First-principles data

With r2SCAN+U+rVV10, we obtain for Na$_2$Ni(SeO$_4$)$_2$·2H$_2$O (P-1, no. 2) a cell volume per atom of 10.4 Å^3/atom.